Computed values

According to PET-OMAD-S (machine-learned potential), Li2InSn (space group Fm-3m) (at 4 GPa) (remark: without LO-TO splitting) has a highest zone-center phonon frequency of 331 cm-1.
At the r²SCAN level, cubic KBi2 (space group Fd-3m, cubic) (+3.6% biaxial strain in the (001) plane) (remark: doubtful) shows a density of states within about 0.2 eV of the Fermi level of 0.580 states/eV per atom.